Calculated properties

aqueous half-reaction [MoO2Cl(OH)2]²⁻ + H2O + H⁺ + e⁻ ⇌ [MoCl(OH)5]²⁻ | ωB97M-V/SMD//B3LYP-D4 with 12 explicit outer waters (remark: the method's mean absolute error on like measurements is 0.19 V) | E⁰ vs. standard hydrogen electrode: 0.13 V
H migration (outward) at CoSi₂(111) (Si termination), H areal density 2.0 nm⁻², from the energetically preferred site 2.58–5.16 Å below the surface to that in the top 2.58 Å | RPBE on rescaled rev-vdW-DF2 geometries (remark: not checked against measurements; the thin clean slab is slightly more stable with its upper planes slid) | overall activation energy (no ZPE): 0.21 eV
an isolated pair of neutral Os and Pt atoms, lowest electronic state found, classical scattering by the repulsive part of the potential, by centre-of-mass energy | scalar-relativistic PBE0 (remark: not checked against measurements) | momentum-transport cross section for collisions at 100 eV: 5.30 Å² | momentum-transport cross section for collisions at 300 eV: 3.66 Å² | momentum-transport cross section for collisions at 1000 eV: 2.23 Å² | momentum-transport cross section for collisions at 3000 eV: 1.32 Å²
scandium silicide ScSi (space group Cmcm), Si on Sc's site paired with one Sc vacancy | DFT (PBEsol) (remark: the same calculation in r2SCAN missed its lab check on diffusion in compounds; its lowest form is 2 × Sc vacancy plus Si interstitial; a lower path may exist) | migration barrier along the b axis relative to the lowest metastable state on the path: 1.92 eV | energy of the saddle point for b-axis diffusion above the unreconstructed defect configuration: 1.98 eV | E_m along c: 1.76 eV | c-axis diffusion activation energy Q, E_f + E_m, stoichiometric composition at 300 °C: 6.44 eV | diffusion barrier along [001] with the lowest metastable state along the pathway as the energy zero: 1.69 eV | energy of the saddle point for c-axis diffusion above the unreconstructed defect configuration: 1.76 eV
amorphous InGaZnO₄ with 6.9 OH groups/nm², Cl atom (bonded to Zn, and to Zn of the surface) of intact adsorbed ZnCl2, θ = 0.86 nm⁻² | PBEsol ΔSCF on r²SCAN+rVV10 geometries (remark: not checked against measurements; one small patch, and a learned potential made the glass; the surface is metastable, as it has a lower form; a bond of the surface opens) | Cl 2p3/2 core-level shift (CLS) from the line of Cl bound to Zn in gas-phase ZnCl₂: -2.26 eV
the reaction SiC* → C* + Si* on Al/Rh-terminated RhAl(110) | r²SCAN+rVV10//rev-vdW-DF2 (remark: not checked against measurements) | reaction energy relative to isolated adsorbed species, without coadsorbate interactions: 0.34 eV
interstitial oxygen in amorphous indium gallium zinc oxide (In:Ga:Zn = 1:1:2), site hosting a peroxide anion at net defect charge 0, cation–O distances 2.01 Å (Zn) and 2.17 Å (In) for one atom, 1.97 Å (Zn) and 2.29 Å (In) for the other, electron chemical potential at the CBM, ½O₂ reference state | HSE06 (relaxed in HSE06) (remark: a learned potential made the glass; not checked against measurements, and a related check on crystals missed; one site in one model; includes a lasting rearrangement of the glass) | E^f (q = -1): -0.12 eV | E^f (q = -2): -1.37 eV
a 5-layer stack of GaS in AbbA CaaC AbbA CaaC AbbA stacking, sites lettered from the bottom, anions in capitals | rev-vdW-DF2 (remark: not checked against measurements) | valence band maximum with respect to the top-surface vacuum level: -5.880 eV | conduction band minimum relative to the top vacuum level: -4.195 eV
elementary step RuO(CH₂CHCHCH₂)* + * → Ru(CH₂CHCHCH₂)* + O* on Ru(0001) | r²SCAN+rVV10//rev-vdW-DF2 (remark: the same calculation in rev-vdW-DF2 missed its lab check) | reaction barrier measured from the adsorbed reactant: 0.28 eV
alpha-quartz SiO₂, substitutional Cu on the Si site (Cu(Si)), overall spin moment 4 μB when the defect charge is +1, 3 μB when it is 0 | DD-r²SCAN (remark: the same atoms are lower as another defect; such values missed their lab check) | photon energy of vertical emission on electron capture at charge +1, if radiative: 6.70 eV | vertical optical ionization energy, electron to the conduction band, initial charge state 0: 9.43 eV | vertical PL energy, valence band hole captured by the defect at q = 0: 1.15 eV | vertical valence-band-to-defect transition energy, initial charge +1: 3.89 eV
non-crystalline SiC hydrogenated to 42 at.% H (cell formula Si₄₀C₄₄H₆₀), reaction Si-CH3 + H2O → Si-OH + CH4 of one molecule with one Si-CH3 bond, at one 1.88 Å bond picked for a low transition state, with the attacked Si bonded to 2 C and 2 Si, and the leaving C to 3 H and 1 Si at angles of 108°, 109° and 114° to the bond | rev-vdW-DF2 on r²SCAN+rVV10 geometries (remark: not checked against measurements; the glass is a bond-switching model) | energy of the pre-reaction complex relative to the gas-phase molecule and the bare glass: -0.05 eV
amorphous WO₃ with 4.1 OH/nm² (model of the native oxide on W), reaction O-H* + MoO2Cl2 → O-MoO2Cl* + HCl at a full inhibitor layer of acetic acid (bound by AcOH + OH* → C2H3O2* + H2O; 3.4 per nm²), less one molecule per cell,, lateral cell area: 1.46 nm² | r²SCAN+rVV10 (remark: one patch of a glass that a learned potential made) | d(H–Cl) of the reacting pair at the TS: 1.46 angstrom | d(Mo–O) of the reacting pair at the TS: 2.15 angstrom | d(O–H) of the reacting pair at the TS: 1.34 angstrom | d(Mo–Cl) of the reacting pair at the TS: 2.79 angstrom
Si, Ga–Fe complex (Ga(Si)–Feᵢ), charge +1, spin 2, about Cs symmetry, nucleus: Si with 4 Si at 2.36 to 2.40 Å and 1 Fe at 2.89 Å, 2.89 Å from the atom with the most spin, mean of 2 alike | r²SCAN on HSE06 geometries (remark: the isotropic part lacks core polarization) | isotropic hyperfine interaction with the ²⁹Si nucleus: -5.55 MHz | axial component b of the ²⁹Si hyperfine tensor (A∥ = a + 2b): -0.47 MHz
initially bare AlN(10-10), after replacing 3.2 N per nm² by 3 Br each, reaction N(surface) + 3/2 Br2(g) → 3 Br(surface) + 1/2 N2(g), 0.93 nm² cell | HSE06//r²SCAN+rVV10 (remark: not checked against measurements; a rebuilt layer, which a real surface needn't reach) | ΔE_r averaged over coverage from 0 to this value: -3.88 eV
O at the (112̄1)[11̄00] symmetric tilt grain boundary of hcp Ti, one segregated atom for every 0.74 nm² of boundary | DFT (r2SCAN) (remark: only its sign was checked against measurements; the host has moments that may be an artifact) | solute-induced change in the work of separation per solute atom in the Rice-Wang model, lowest-energy site on either fracture surface (negative = embrittling): -0.08 eV | solute-induced change in work of separation, with the solute at its most stable site on either fracture surface: -0.02 J m⁻²
β-Si₃N₄, substitutional Hf on the Si site (Hf(Si)), overall spin moment 0 μB when the defect charge is 0, 1 μB when it is -1 | DFT (r2SCAN) | configuration coordinate displacement ΔQ for the 0/-1 transition: 2.41 amu^½ Å | maximum atomic displacement between charge states 0 and -1: 0.14 angstrom